Simulation summary

Ge3PdPt5 (space group Amm2), (010) surface plane, 11.8 Å film by DFT (LDA) => electronic density of states near the Fermi level (within about 0.2 eV) 0.306 states/eV per atom
Mo (space group Im-3m) by PBE+rVV10L => electronic density of states near the Fermi level (within about 0.2 eV) 0.623 states/eV per atom, mean magnitude of the group velocity on the Fermi surface 7.864 10⁵ m/s
Fe2MnNi3 (space group Pmmm), (110) surface plane, 8.1 Å film by DFT-PBE => electronic density of states near the Fermi level (within about 0.2 eV) 0.811 states/eV per atom, spin polarisation near the Fermi level -45.25 %, highest spin magnetic moment among all atomic sites 3.739 μ_B
NbP2Ta (space group Pmm2), (110) surface plane, 10.5 Å film by DFT-PBEsol (remark: doubtful) => electronic density of states near the Fermi level (within about 0.2 eV) 0.358 states/eV per atom
CoNi2, (0001)-oriented film, about 12 Å thick ({111} on the underlying cubic axes), with Pt for the outermost Ni by DFT (LDA) => electronic density of states near the Fermi level (within about 0.2 eV) 1.149 states/eV per atom, spin polarisation near the Fermi level -68.29 %, highest spin magnetic moment among all atomic sites 1.752 μ_B
TlGaSeTe (space group R3m), sheet, 1 layer by DFT (LDA) => electronic density of states near the Fermi level (within about 0.2 eV) 0.082 states/eV per atom
Ba2K5Sb3, (100)-oriented film, about 9 Å thick (on the ordered crystal's own axes), with Rb for the outermost K by DFT-PBEsol => electronic density of states near the Fermi level (within about 0.2 eV) 0.248 states/eV per atom
Fe3Ge (space group Pm-3m), (111) surface, 8.4 Å film by DFT-r2SCAN => electronic density of states near the Fermi level (within about 0.2 eV) 0.716 states/eV per atom, spin polarisation near the Fermi level -34.32 %, highest spin magnetic moment among all atomic sites 2.792 μ_B
C2N3Zr5 (space group C2/m), (100) surface plane, 14.6 Å film by DFT-PBEsol => electronic density of states near the Fermi level (within about 0.2 eV) 0.253 states/eV per atom
C3Si5 (space group Cm), (010) surface plane, 4.8 Å film by DFT-r2SCAN => electronic density of states near the Fermi level (within about 0.2 eV) 0.080 states/eV per atom
Ag2LaMg (space group Fm-3m), (110) surface plane, 10.1 Å film by revPBE => electronic density of states near the Fermi level (within about 0.2 eV) 0.789 states/eV per atom
NbO4Ti (space group Cmmm), (100) surface plane, 9.9 Å film by DFT-PBE => electronic density of states near the Fermi level (within about 0.2 eV) 0.408 states/eV per atom
CdNa2Si (space group F-43m), (110) surface plane, 12.3 Å film by DFT (LDA) (remark: doubtful) => electronic density of states near the Fermi level (within about 0.2 eV) 0.093 states/eV per atom
TaNbAsP (space group Imm2) by DFT-PBE => electronic density of states near the Fermi level (within about 0.2 eV) 0.177 states/eV per atom
HfNbS4 (space group P2/m) by PBE+D3(BJ) => electronic density of states near the Fermi level (within about 0.2 eV) 0.376 states/eV per atom, Voigt–Reuss–Hill shear modulus 35.80 GPa, modulus of elasticity (Hill average) 85.36 GPa, isotropic Poisson ratio (VRH) 0.192
AgAlRhRu (space group F-43m) by PW91 => electronic density of states near the Fermi level (within about 0.2 eV) 1.223 states/eV per atom, mean magnitude of the group velocity on the Fermi surface 2.819 10⁵ m/s
AlLiSi2Y (space group Imm2), (100) surface plane, 8.1 Å film by DFT-PBE (remark: doubtful) => electronic density of states near the Fermi level (within about 0.2 eV) 0.309 states/eV per atom
bcc Cr, (001) surface plane, 4.2 Å film by DFT-r2SCAN (remark: doubtful) => electronic density of states near the Fermi level (within about 0.2 eV) 0.807 states/eV per atom, spin polarisation near the Fermi level 68.80 %, highest spin magnetic moment among all atomic sites 3.207 μ_B
Ru, (0001)-oriented film, about 8 Å thick by vdW-DF => electronic density of states near the Fermi level (within about 0.2 eV) 1.233 states/eV per atom
Ni2CuAl3 (space group Cmmm), (010) surface, 6.1 Å film by DFT-PBEsol => electronic density of states near the Fermi level (within about 0.2 eV) 0.476 states/eV per atom
MoP2 (space group Cmc21) by DFT-PBEsol => electronic density of states near the Fermi level (within about 0.2 eV) 0.166 states/eV per atom
AlB2MnV (space group Amm2) by DFT-PBEsol => electronic density of states near the Fermi level (within about 0.2 eV) 0.595 states/eV per atom
MoRuGe2 (space group P21), (100) surface, 14.7 Å film by DFT-PBEsol => electronic density of states near the Fermi level (within about 0.2 eV) 0.741 states/eV per atom
CoNiSi2 (space group Pmn21), (100) surface, 7.8 Å film by DFT (LDA) => electronic density of states near the Fermi level (within about 0.2 eV) 0.482 states/eV per atom